{"compound": "Cu diffusion in fcc Au (bulk)", "method": "PBEsol", "remark": "the same calculation in r2SCAN missed its lab check", "energy of the substitutional Cu above the most stable state of Cu there [eV]": 0.00, "energy of the pair of substitutional Cu and a vacancy on Au sites above the most stable state of Cu there [eV]": 0.60}